At the r²SCAN level, V2MoPd in P4/nmm shows a bulk modulus B_0 of 211 GPa.
At the r²SCAN level, NiAs-type IrSn in P63/mmc shows an Ir–Sn nearest-neighbor distance of 2.70 Å.
According to r²SCAN, Mg3SeS2 in Cc has an electron effective mass at 30° from the c axis of 0.26 m_e, an electron effective mass along the b axis of 0.26 m_e and an effective electron mass at 30° to the a* axis of 0.26 m_e.
At the r²SCAN level, alpha-Na2PtO3 shows a bulk modulus B_0 of 110 GPa.